A freestanding sheet of ordered In0.75Ga0.25Te0.5Se0.5 (space group Pm, no. 6) (1 layer) was studied in rVV10, where its cleavage energy equals 0.31 J/m².
A sheet of Sb2STe2 (space group Pm) (2 layers) was studied in rVV10, where its cleavage energy equals 0.43 J/m².
A freestanding sheet of AlTe (space group C2/m, no. 12) (1 layer) was studied in PET-OMat-S+D3(BJ) (machine-learned potential), where its cleavage energy equals 0.26 J/m².
A sheet of AsP (space group P21/m) (3 layers) was studied in r2SCAN+D4, where its cleavage energy equals 0.25 J/m².
Within r2SCAN+D3(BJ), a freestanding sheet of Ni2AsSe2 (space group P6_3/mmc, no. 194) (1 layer) is found to have a cleavage energy of 0.60 J/m².
Within r2SCAN+rVV10, a sheet of GeSbTe3 (space group P21/m) (2 layers) is found to have a cleavage energy of 0.37 J/m².
Within rVV10, a freestanding sheet of TaMoSe4 (space group Pmma, no. 51) (4 layers) is found to have a cleavage energy of 0.49 J/m².
A freestanding sheet of Ge2Bi2S5 (space group P-3m1, no. 164) (1 layer) was studied in rVV10, where its cleavage energy equals 0.37 J/m².